With PBE0-D3(BJ), we obtain for gaseous CdMe a Cd-L bond length (L bound through C) of 2.229 Å, an IAO atomic charge at the Cd center of 0.51 e and a net Bader charge on the Cd center of 0.28 e.